Computed values

YMg<sub>2</sub> (Fd-3m, cubic)
functional: r2SCAN meta-GGA
bulk elastic modulus: 44 GPa

Ca<sub>2</sub>SbI (R3m, rhombohedral)
functional: rev-vdW-DF2
mean atomic volume: 34.8 Å³ per atom

Al<sub>2</sub>O<sub>3</sub> (R3m, rhombohedral), temperature: 300, grain: 20
functional: HSE06 hybrid DFT
κ<sub>ph</sub> at 300 K along the most thermally conductive direction, from the BTE at the HSE06 level: 17.39 W/(m·K)
mean lattice contribution to the thermal conductivity at 300 K with all elements monoisotopic (Boltzmann equation, HSE06): 16.92 W/(m·K)
four-phonon scattering fraction for heat-carrying phonons at 300 K (BTE, HSE06): 5.5 %
Λ<sub>50</sub> at 300 K (phonon BTE, HSE06): 16.3 nm
κ<sub>L</sub> along a at 300 K (HSE06, BTE): 16.67 W/(m·K)
phononic thermal conductivity κ<sub>ph</sub> parallel to the crystallographic b axis at 300 K from the BTE at the HSE06 level: 16.67 W/(m·K)
observed: Al2O3 (corundum, R-3c): thermal conductivity 0.3 W/(cm K) (in the basal plane, 298 K)

La2Ti2O5S2 (I4/mmm)
functional: r2SCAN meta-GGA
mean atomic volume: 16.2 Å³ per atom

(02-21)-oriented Pt<sub>4</sub>Ge<sub>3</sub>Sb<sub>2</sub>Te<sub>3</sub> surface (R3, rhombohedral)
functional: r2SCAN+rVV10
remark: may be polar
surface formation energy: 1.28 J/m2

Ba<sub>6</sub>Sn<sub>2</sub>OS (P2<sub>1</sub>/c, monoclinic)
functional: r2SCAN meta-GGA
bulk elastic modulus: 33 GPa

Zr<sub>2</sub>MoCo<sub>2</sub> (Immm, orthorhombic)
functional: r2SCAN meta-GGA
bulk elastic modulus: 172 GPa

m-HfO<sub>2</sub>
functional: r2SCAN meta-GGA
crystallographic density D<sub>x</sub>: 10.10 g/cm3
energy above the convex hull of competing phases: -389 meV per atom
cohesive energy E<sub>c</sub>: 7.82 eV atom⁻¹
observed: density 10.3 g/cm³ (monoclinic, powder), cohesive energy 7.81 eV per atom (monoclinic, atomization enthalpy at 298 K, thermochemical cycle)

Au<sub>4</sub>Sn (R-3m, rhombohedral)
functional: vdW-DF-cx
mean atomic volume: 18.4 Å³ per atom

TiMnB<sub>4</sub> (P6/mmm, hexagonal)
functional: r2SCAN meta-GGA
net spin moment: 0.00 Bohr magnetons per atom

NaZnAlS<sub>3</sub> (Cc, monoclinic)
functional: r2SCAN meta-GGA
heat of formation: -1.25 eV atom⁻¹

wurtzite-derived Zn<sub>3</sub>WN<sub>4</sub>
functional: HSE06 hybrid DFT
heat of formation: -0.29 eV atom⁻¹